Within r2SCAN-D4//ωB97X-D3(BJ), gaseous C3F6 (name: hexafluoropropene) (remark: this method's mean absolute error is over its lab check's limit) is found to have a vertical ionization energy of 10.62 eV and an adiabatic electron affinity of 0.42 eV. the transition state of the gas-phase oxidative addition Ir(EtCp) + CH3OH → IrH(CH3O)(EtCp) (triplet PES) was studied in ωB97X-D3(BJ), where its magnitude of the imaginary frequency equals 1327 cm-1, its total Hirshfeld charge on the first reactant's atoms equals 0.05 e and its net spin population on the first reactant's atoms equals 1.69.